{"compound": "TiSi(210) slab with one I atom substituted at the Si site 0.7 Å below its Si/Ti-terminated surface", "system": "a > c > b, I off-site after relaxation", "method": "rev-vdW-DF2", "height of I above the clean surface's top atoms [Å]": 1.10, "displacement of I from the lattice site [Å]": 1.81, "distance from I to the nearest Ti [Å]": 2.78, "distance from I to the nearest Si [Å]": 3.07, "Bader charge of I [e]": -0.55, "largest displacement of a host atom [Å]": 0.19}
{"compound": "single I-for-Ta substitution 3.3 Å deep in the N-terminated ε-TaN(101̄1) slab", "method": "rev-vdW-DF2", "height of I above the clean surface's top atoms [Å]": -3.00, "displacement of I from the lattice site [Å]": 0.38, "distance from I to the nearest N [Å]": 2.29, "distance from I to the nearest Ta [Å]": 2.64, "Bader charge of I [e]": 0.19, "largest displacement of a host atom [Å]": 0.35}